Simulation summary

Q: What does ωB97X-D3(BJ) give for gaseous Hf(SiCl3)(NMe2)3⁻ (doublet, anion of: tris(dimethylamido)(trichlorosilyl)hafnium)?
A: The hafnium–silicon distance is 2.637 angstrom, the shortest center-to-ligand Hf-N distance is 2.054 angstrom, the longest Hf–N distance from the central atom to a ligand is 2.082 angstrom, the smallest N–Hf–N bond angle is 106 deg, the maximum N-Hf-N angle is 111 deg and the smallest N–Hf–Si valence angle is 104 deg.